Q: What does LAK on r2SCAN geometries give for a Ga atom (bonded to 4 O; 2.64 Å from the defect) at interstitial H (charge -1; as a hydroxyl; nearest metals Zn at 2.3 Å, In at 2.5 Å, Ga at 2.6 Å, In at 2.8 Å and In at 3.4 Å) in amorphous In-Ga-Zn oxide (In:Ga:Zn = 3:2:1) (remark: such values missed their lab check; a learned potential made the glass; it may ionize in a larger cell; metals trap two of the electrons, and in HSE06 such forms are almost never as stable as charge +1)?
A: The ⁷¹Ga quadrupole coupling constant (C_Q) is 8.2 MHz.

Task: estimate the LAK on r2SCAN geometries result for a Ga atom (neighbours O at 1.82, 1.85 and 1.87 Å; H at 1.60 Å; nearest metal Zn at 2.88 Å; 1.6 Å from the defect) at an O vacancy holding two H (charge +2; as one H on metal and a hydroxyl; the missing O was bonded to 1 In and 2 Ga; nearest metals Ga at 1.7 Å, In at 2.2 Å, Ga at 2.5 Å, Zn at 3.0 Å and Ga at 3.5 Å) in low-density non-crystalline InGaZnO4 (mass density 5.53 g/cm³) (remark: such values missed their lab check; a learned potential made the glass).
Answer: ⁷¹Ga quadrupole coupling constant (C_Q) 13.7 MHz and electric field gradient asymmetry parameter 0.69

Task: estimate the LAK on r2SCAN geometries result for a Ga atom (bonded to 5 O; 3.64 Å from the defect) at an O vacancy holding two H (charge +2; as one H on metal and a hydroxyl; the missing O was bonded to 1 Ga and 3 Zn; nearest metals Ga at 1.7 Å, Zn at 2.1 Å, Zn at 2.2 Å, Zn at 2.7 Å and Ga at 3.0 Å) in amorphous 1:3:2 indium-gallium-zinc oxide (remark: such values missed their lab check; a learned potential made the glass; includes a lasting rearrangement of the glass).
Answer: ⁷¹Ga quadrupole coupling constant (C_Q) 31.3 MHz

Q: What does HSE06 on r2SCAN geometries give for a Ga atom (bonded to 4 O at 1.84 to 1.90 Å) in non-crystalline Ga2O3 (pristine structure from quench run 1) (remark: such values missed their lab check; a learned potential made the glass)?
A: The ⁷¹Ga quadrupole coupling constant (C_Q) is 16.1 MHz.

Task: estimate the r2SCAN with semicore states result for a Ga atom (bonded to 5 O at 1.85 to 2.04 Å) (the higher in coupling of 2 such) in amorphous 1:2:1 indium-gallium-zinc oxide (pristine structure from quench run 2) (remark: such values missed their lab check; a learned potential made the glass).
Answer: ⁷¹Ga quadrupole coupling constant (C_Q) 14.0 MHz

Task: estimate the HSE06 on r2SCAN geometries result for a Ga atom (bonded to 4 O at 1.85 to 1.95 Å) in amorphous 1:4:1 indium-gallium-zinc oxide (pristine structure from quench run 2) (remark: such values missed their lab check; a learned potential made the glass).
Answer: ⁷¹Ga quadrupole coupling constant (C_Q) 20.4 MHz

Task: estimate the LAK on r2SCAN geometries result for a Ga atom (bonded to 4 O; 3.32 Å from the defect) at an O vacancy holding two H (charge 0; as two H on metals; the missing O was bonded to 1 In and 2 Ga; nearest metals Ga at 1.9 Å, Ga at 2.0 Å, In at 2.2 Å, In at 3.5 Å and Ga at 3.7 Å) in amorphous indium gallium oxide with an atomic In:Ga ratio of 1:1 (remark: such values missed their lab check; a learned potential made the glass).
Answer: ⁷¹Ga quadrupole coupling constant (C_Q) 24.3 MHz

Q: What does LAK on r2SCAN geometries give for a Ga atom (bonded to 5 O; to 6 O without the defect; 2.30 Å from the defect) at an O vacancy (charge 0; the missing O was bonded to 1 In and 2 Ga; nearest metals Ga at 2.0 Å, In at 2.1 Å, Ga at 2.3 Å, In at 2.4 Å and In at 3.2 Å) in amorphous indium gallium oxide with an atomic In:Ga ratio of 2:1 (remark: such values missed their lab check; a learned potential made the glass)?
A: The ⁷¹Ga quadrupole coupling constant (C_Q) is -23.0 MHz.

Q: What does r2SCAN give for a Ga atom (bonded to 4 O; 3.31 Å from the defect) at an O vacancy (charge +2; the missing O was bonded to 1 Ga and 3 Zn; nearest metals Zn at 2.0 Å, Zn at 2.3 Å, Zn at 2.5 Å, Ga at 3.2 Å and Ga at 3.2 Å) in amorphous gallium zinc oxide with an atomic Ga:Zn ratio of 1:1 (remark: such values missed their lab check; a learned potential made the glass; includes a lasting rearrangement of the glass)?
A: The ⁷¹Ga quadrupole coupling constant (C_Q) is -27.9 MHz and the electric field gradient asymmetry parameter is 0.44.

Q: What does r2SCAN with semicore states give for a Ga atom (bonded to 4 O at 1.82 to 1.88 Å) (the higher in coupling of 2 such) in amorphous 2:3:1 indium-gallium-zinc oxide (pristine structure from quench run 1) (remark: such values missed their lab check; a learned potential made the glass; the sign means little, as η is near 1)?
A: The ⁷¹Ga quadrupole coupling constant (C_Q) is 16.3 MHz.

Task: estimate the HSE06 on r2SCAN geometries result for a Ga atom (bonded to 4 O; to 5 O without the defect; 2.38 Å from the defect) at an O vacancy (charge 0; the missing O was bonded to 1 In and 3 Ga; nearest metals Ga at 1.3 Å, In at 2.2 Å, Ga at 2.4 Å, Ga at 3.0 Å and In at 3.5 Å) in amorphous indium gallium oxide with an atomic In:Ga ratio of 1:5 (remark: such values missed their lab check; a learned potential made the glass).
Answer: ⁷¹Ga quadrupole coupling constant (C_Q) 20.7 MHz